r²SCAN+rVV10 predicts that a top Cd atom (originally bonded to 7 F) carrying 2 HCOO (the surface has 2 F fewer) on CdF2(111) (1.50 nm² cell) (remark: a state may be metastable) has a Bader net atomic charge (NAC) of Cd of 1.49 e, a total Bader charge of the ligands of -1.38 e, a Cd atom outward displacement of 0.06 angstrom, a shortest Cd-surface bond distance, d_min of 2.26 angstrom and a number of surface bonds retained by the Cd atom of 5.

r2SCAN meta-GGA predicts that substitutional Cd on the Mg site in rutile MgF2 has a cadmium Bader net charge at a total defect charge of 0 of 1.52 e and a cadmium Bader net charge at a total defect charge of -2 of 0.22 e.